* S3 Sc8 Se3 (C2/m, no. 12): SG4 (remark: doubtful: it includes the strain energy of another functional's geometry) energy of mixing from Sc4S3 and Sc4Se3 in the Cmmm structure 13.39 meV/atom